Formula & Case & Method & Remark & Result \\
\hline
low-density a-InGaZnO$_{4}$ model with ρ = 4.75 g·cm⁻³ & O atom (neighbours Zn at 1.99 Å (which has 3 O), Zn at 2.05 Å (3 O), In at 2.16 Å (5 O), In at 2.17 Å (5 O); 2.8 Å from the defect) at an O vacancy (charge 0; the missing O was bonded to 1 In and 3 Zn; nearest metals Zn at 1.6 Å, In at 1.6 Å, Zn at 2.3 Å, Zn at 3.0 Å and Zn at 3.1 Å) & r2SCAN ΔSCF & not checked against measurements; a learned potential made the glass; includes a lasting rearrangement of the glass & XPS chemical shift ΔE$_{b}$ of the O 1s level relative to its mean in the defect-free film 0.10 eV \\
methylated amorphous SiO2 (a model of SiOCH), with 2.8 Si-CH3 and 1.4 OH per nm² & reaction C4H10O3P* + H2 → BuPO3H2 + H* at a full inhibitor layer of butylphosphonic acid (bound by BuPO3H2 + OH* → PC4H10O3* + H2O; 0.7 per nm²), 1.45 nm² cell, gas at 10 Pa & transition-state theory on optB88-vdW//r2SCAN+rVV10 & r2SCAN+rVV10 missed its lab check on layers' densities and losses; one patch of a glass that a learned potential made; the slab may have a lower form & log10(net TOF / s⁻¹) at 150 °C, without competing reactions -18.2; log10(net TOF / s⁻¹) at 250 °C, without competing reactions -14.3; log10(net TOF / s⁻¹) at 350 °C, without competing reactions -11.7; log10(net TOF / s⁻¹) at 450 °C, without competing reactions -9.8 \\